1. hexagonal YNi₃Sn₂ (space group P-62m): DFT (r2SCAN) bulk modulus B_0 117 GPa
2. LaPt2Al2 (space group I4/mmm): DFT (r2SCAN) formation enthalpy -1.21 eV per atom
3. Sr3CaMn3TiO12 (space group Pma2), (001) surface: DFT (r2SCAN) (remark: may be polar) γ_surf 1.23 J/m²
4. VCuAl2 (space group P4/mmm), (221) surface: r2SCAN+rVV10 γ_surf 2.18 J/m²
5. triclinic Er₄Zr₃O₁₂ (space group P-1): hybrid DFT (HSE06) (remark: 4f levels left out) calculated E_g (direct) 6.01 eV, calculated band gap including spin-orbit coupling 5.84 eV
6. hexagonal cobalt carbodiimide (space group P6₃/mmc), transition: Néel: HSE06 fit to orders MFA antiferromagnetic ordering temperature T_N by total-energy mapping with the HSE06 hybrid functional 385 K, paramagnetic Curie temperature θ_p by energy-mapping analysis with HSE06 -299 K, magnon bandwidth W from a fit to HSE06 energies of magnetic configurations 75 meV, spin-wave speed c from a spin model fitted to HSE06 energies of magnetic orderings 41.8 km/s
7. rhombohedral KLi₃Fe(C₂O₄)₃ (space group R-3c): r2SCAN+U formation enthalpy -1.67 eV per atom
8. Ba3AlP3 (space group Cmce): r2SCAN+rVV10 modulus of rigidity 21 GPa, Young modulus 54 GPa
9. orthorhombic Cu₂GeTeS₂ (space group Imm2): r2SCAN+rVV10 theoretical density 5.27 g/cc, energy above the convex hull of competing phases 26 meV/atom, cohesive energy per atom 3.78 eV per atom
10. perovskite yttrium orthoferrite, element: O: r2SCAN+U surface oxygen vacancy formation energy 2.74 eV
11. Bi7MoSi8O28 (space group P1): DFT (r2SCAN) formation enthalpy -2.26 eV per atom
12. Ti3PdO (space group Cmcm): DFT (r2SCAN) V/N 13.6 Å^3/atom